Calculated properties

Q: What does PBEsol give for La2Zr2O5Te2 (space group I4/mmm)?
A: The volume is 19.9 Å³/atom.

Task: estimate the optB88-vdW result for an ultrathin sheet of W2Mo3S6Se4 (space group Cm) (2-layer).
Answer: electron affinity 4.18 eV

Task: estimate the PBEsol result for Sn on the Bi site (Sn_Bi) in Ba2LuBiO6 (space group R-3) (1 of 4 replaced).
Answer: net spin moment of the cell 0.966 μB and largest spin moment on one atom 0.076 μB

Task: estimate the HSE06 result for Br substituting for Te (7-fold site) in KNaPtTe2 (space group Cmc21) (1 in 12) (remark: doubtful: a hybrid seldom loses a moment, so this one has probably kept a false state from its start).
Answer: theoretical widest gap near the Fermi level 1.169 eV, theoretical gap between filled and empty levels 0.000 eV, net spin moment of the cell 0.000 μB and largest spin moment on one atom 0.000 μB